r2SCAN predicts that substitutional B next to substitutional Pt in elemental silicon-I (net spin 0 μB at charge +1 and 1 μB at charge 0) (remark: such values missed their lab check) has a reorganisation energy λ for q = +1, starting at the q = 0 equilibrium geometry of 0.06 eV, a Huang–Rhys factor S for relaxation in charge state +1 from the geometry of charge state 0 of 3.2, an effective mode energy in charge state +1, one-dimensional +1/0 configuration coordinate of 18 meV, a reorganisation energy λ for q = 0, starting at the q = +1 equilibrium geometry of 0.07 eV, a Huang–Rhys factor S for relaxation in charge state 0 from the geometry of charge state +1 of 3.3 and an effective mode energy in charge state 0, one-dimensional +1/0 configuration coordinate of 20 meV.

r2SCAN predicts that O on C's site next to interstitial H in 4H-SiC (P63mc) (on the quasi-cubic site of C, net spin 0 μB at charge +1 and 1 μB at charge 0, in a metastable form at charge +1) (remark: such values missed their lab check) has a reorganisation energy λ for q = +1, starting at the q = 0 equilibrium geometry of 0.40 eV, a Huang–Rhys factor S for relaxation in charge state +1 from the geometry of charge state 0 of 8.2, an effective mode energy in charge state +1, one-dimensional +1/0 configuration coordinate of 42 meV, an effective mode energy in charge state 0, one-dimensional +1/0 configuration coordinate of 42 meV and a free-to-bound emission linewidth at 0 K (hole capture in charge state 0) of 0.37 eV.